DFT results

r2SCAN+rVV10 run on RbK5Br6 (C2/m) finished: electrons per atom (filled shells, Rb 4p) = 6.0, band centre from the valence band top (filled shells, Rb 4p) = -8.65 eV, electrons per atom (filled shells, K 3p) = 6.0, band centre from the valence band top (filled shells, K 3p) = -11.44 eV, electrons per atom (filled shells, Br 4p) = 5.8, band centre from the valence band top (filled shells, Br 4p) = -0.48 eV